Calculated properties

r2SCAN+rVV10 gives the 189Os Mössbauer spectrum of Hg2OsCl8 (C2/m) an Os quadrupole interaction eQV_zz of 6.05 mm/s, a zz component of the Os electric-field-gradient tensor in its principal axis system of 8.50 ×10²¹ V/m² and a η_Q(Os) of 0.28.
r2SCAN predicts that the 189Os Mössbauer spectrum of OsTc (No. 187) has an Os quadrupole interaction eQV_zz of -3.58 mm/s, a zz component of the Os electric-field-gradient tensor in its principal axis system of -5.03 ×10²¹ V/m² and a η_Q(Os) of 0.00.
r2SCAN gives the 189Os Mössbauer spectrum of Ca3Na3O8Os (No. 166) an Os quadrupole interaction eQV_zz of -19.42 mm/s, a zz component of the Os electric-field-gradient tensor in its principal axis system of -27.3 ×10²¹ V/m² and a η_Q(Os) of 0.00.
r2SCAN predicts that the 189Os Mössbauer spectrum of AcO9Os2Tl3 (No. 164) has an Os quadrupole interaction eQV_zz of 3.69 mm/s, a zz component of the Os electric-field-gradient tensor in its principal axis system of 5.18 ×10²¹ V/m² and a η_Q(Os) of 0.06.
r2SCAN gives the 121Sb Mössbauer spectrum of NiSbY4 (No. 11) a Sb quadrupole interaction eQV_zz of 4.41 mm/s, a zz component of the Sb electric-field-gradient tensor in its principal axis system of -10.1 ×10²¹ V/m² and a η_Q(Sb) of 0.04.
r2SCAN predicts that the 189Os Mössbauer spectrum of K2O6OsTl2 (No. 12) has an Os quadrupole interaction eQV_zz of 14.02 mm/s, a zz component of the Os electric-field-gradient tensor in its principal axis system of 19.7 ×10²¹ V/m² and a η_Q(Os) of 0.37.
r2SCAN gives the 189Os Mössbauer spectrum of O3OsRb (No. 194) an Os quadrupole interaction eQV_zz of -8.96 mm/s, a zz component of the Os electric-field-gradient tensor in its principal axis system of -12.6 ×10²¹ V/m² and a η_Q(Os) of 0.00.
r2SCAN predicts that the 99Ru Mössbauer spectrum of B2Ru3Zr (No. 191) has a Ru quadrupole interaction eQV_zz of -0.55 mm/s, a zz component of the Ru electric-field-gradient tensor in its principal axis system of -7.04 ×10²¹ V/m² and a η_Q(Ru) of 0.58.
r2SCAN predicts that the 189Os Mössbauer spectrum of Ca2O6Os (No. 136) has an Os quadrupole interaction eQV_zz of -3.80 mm/s, a zz component of the Os electric-field-gradient tensor in its principal axis system of -5.34 ×10²¹ V/m² and a η_Q(Os) of 0.50.
r2SCAN gives the 189Os Mössbauer spectrum of scheelite-type O4OsRb an Os quadrupole interaction eQV_zz of -9.96 mm/s, a zz component of the Os electric-field-gradient tensor in its principal axis system of -14.0 ×10²¹ V/m² and a η_Q(Os) of 0.00.
r2SCAN predicts that the 189Os Mössbauer spectrum of B2NdOs2 (No. 70) has an Os quadrupole interaction eQV_zz of 24.26 mm/s, a zz component of the Os electric-field-gradient tensor in its principal axis system of 34.1 ×10²¹ V/m² and a η_Q(Os) of 0.53.
r2SCAN predicts that the 189Os Mössbauer spectrum of O8OsRaSr2 (No. 10) has an Os quadrupole interaction eQV_zz of 7.99 mm/s, a zz component of the Os electric-field-gradient tensor in its principal axis system of 11.2 ×10²¹ V/m² and a η_Q(Os) of 0.16.
r2SCAN gives the 189Os Mössbauer spectrum of skutterudite Os4PrSb12 an Os quadrupole interaction eQV_zz of 9.86 mm/s, a zz component of the Os electric-field-gradient tensor in its principal axis system of 13.8 ×10²¹ V/m² and a η_Q(Os) of 0.00.
r2SCAN predicts that the 189Os Mössbauer spectrum of U2OsAl3 (P63/mmc) has an Os quadrupole interaction eQV_zz of 5.82 mm/s, a zz component of the Os electric-field-gradient tensor in its principal axis system of 8.18 ×10²¹ V/m² and a η_Q(Os) of 0.00.
r2SCAN gives the 189Os Mössbauer spectrum of B4LuOs (No. 55) an Os quadrupole interaction eQV_zz of 4.53 mm/s, a zz component of the Os electric-field-gradient tensor in its principal axis system of 6.36 ×10²¹ V/m² and a η_Q(Os) of 0.63.
r2SCAN gives the 189Os Mössbauer spectrum of OsPZr (No. 62) an Os quadrupole interaction eQV_zz of 5.33 mm/s, a zz component of the Os electric-field-gradient tensor in its principal axis system of 7.48 ×10²¹ V/m² and a η_Q(Os) of 0.16.
r2SCAN gives the 189Os Mössbauer spectrum of CaLi2O6Os (No. 14) an Os quadrupole interaction eQV_zz of 9.75 mm/s, a zz component of the Os electric-field-gradient tensor in its principal axis system of 13.7 ×10²¹ V/m² and a η_Q(Os) of 0.11.
r2SCAN predicts that the 189Os Mössbauer spectrum of K3NaO6Os (No. 167) has an Os quadrupole interaction eQV_zz of -1.82 mm/s, a zz component of the Os electric-field-gradient tensor in its principal axis system of -2.56 ×10²¹ V/m² and a η_Q(Os) of 0.00.
r2SCAN+rVV10 gives the 121Sb Mössbauer spectrum of Tl3BiSb2Te6 (C2/m) a Sb quadrupole interaction eQV_zz of 0.31 mm/s, a zz component of the Sb electric-field-gradient tensor in its principal axis system of -0.71 ×10²¹ V/m² and a η_Q(Sb) of 0.09.
r2SCAN predicts that the 189Os Mössbauer spectrum of O6OsRb2Y (No. 225) has an Os quadrupole interaction eQV_zz of 0.89 mm/s, a zz component of the Os electric-field-gradient tensor in its principal axis system of 1.26 ×10²¹ V/m² and a η_Q(Os) of 0.00.
r2SCAN predicts that the 189Os Mössbauer spectrum of Cd3OsSc4 (No. 123) has an Os quadrupole interaction eQV_zz of 9.71 mm/s, a zz component of the Os electric-field-gradient tensor in its principal axis system of 13.6 ×10²¹ V/m² and a η_Q(Os) of 0.00.
r2SCAN predicts that the 189Os Mössbauer spectrum of PrOs4P12 (Im-3) has an Os quadrupole interaction eQV_zz of 13.70 mm/s, a zz component of the Os electric-field-gradient tensor in its principal axis system of 19.2 ×10²¹ V/m² and a η_Q(Os) of 0.00.
r2SCAN+rVV10 predicts that the 189Os Mössbauer spectrum of Br8Na3Os (No. 21) has an Os quadrupole interaction eQV_zz of -1.31 mm/s, a zz component of the Os electric-field-gradient tensor in its principal axis system of -1.84 ×10²¹ V/m² and a η_Q(Os) of 0.66.
r2SCAN predicts that the 189Os Mössbauer spectrum of Ba2O6OsSr (No. 87) has an Os quadrupole interaction eQV_zz of -12.25 mm/s, a zz component of the Os electric-field-gradient tensor in its principal axis system of -17.2 ×10²¹ V/m² and a η_Q(Os) of 0.00.
r2SCAN predicts that the 189Os Mössbauer spectrum of BaF6Os (No. 148) has an Os quadrupole interaction eQV_zz of -37.33 mm/s, a zz component of the Os electric-field-gradient tensor in its principal axis system of -52.4 ×10²¹ V/m² and a η_Q(Os) of 0.00.
r2SCAN+rVV10 predicts that the 121Sb Mössbauer spectrum of MnSb2Y6 (No. 189) has a Sb quadrupole interaction eQV_zz of -0.48 mm/s and a zz component of the Sb electric-field-gradient tensor in its principal axis system of 1.11 ×10²¹ V/m².
r2SCAN predicts that the 189Os Mössbauer spectrum of Mo2OsTa6 (No. 12) has an Os quadrupole interaction eQV_zz of 3.73 mm/s, a zz component of the Os electric-field-gradient tensor in its principal axis system of 5.23 ×10²¹ V/m² and a η_Q(Os) of 0.08.
r2SCAN+rVV10 predicts that the 189Os Mössbauer spectrum of AgF12Os2 (No. 2) has an Os quadrupole interaction eQV_zz of -4.56 mm/s, a zz component of the Os electric-field-gradient tensor in its principal axis system of -6.40 ×10²¹ V/m² and a η_Q(Os) of 0.76.
r2SCAN predicts that the 121Sb Mössbauer spectrum of Ba4MgO8Sb (No. 65) has a Sb quadrupole interaction eQV_zz of -0.56 mm/s, a zz component of the Sb electric-field-gradient tensor in its principal axis system of 1.28 ×10²¹ V/m² and a η_Q(Sb) of 0.34.
r2SCAN gives the 189Os Mössbauer spectrum of O6OsPtRb (No. 74) an Os quadrupole interaction eQV_zz of -11.82 mm/s, a zz component of the Os electric-field-gradient tensor in its principal axis system of -16.6 ×10²¹ V/m² and a η_Q(Os) of 0.65.
r2SCAN predicts that the 189Os Mössbauer spectrum of Gd3O10Os2 (No. 2) has an Os quadrupole interaction eQV_zz of -12.44 mm/s, a zz component of the Os electric-field-gradient tensor in its principal axis system of -17.5 ×10²¹ V/m² and a η_Q(Os) of 0.64.
r2SCAN gives the 189Os Mössbauer spectrum of OOsPPr (No. 129) an Os quadrupole interaction eQV_zz of 15.59 mm/s, a zz component of the Os electric-field-gradient tensor in its principal axis system of 21.9 ×10²¹ V/m² and a η_Q(Os) of 0.00.